First-principles data

According to r²SCAN+rVV10, Cs2LiP [Cmcm] has an effective electron mass in the c direction of 0.26 m₀, an electron effective mass m_e* along the b direction of 0.27 m₀ and an electron effective mass m_e* along the a direction of 0.28 m₀.
At the r²SCAN+rVV10 level, CH3KO4S [No. 14] shows a valence-band density-of-states effective mass of 12 m₀, a 300 K effective density of valence-band states N_V of 1e+21 per cm³ and an E(VB) − E(VB−1) of 0.00 eV.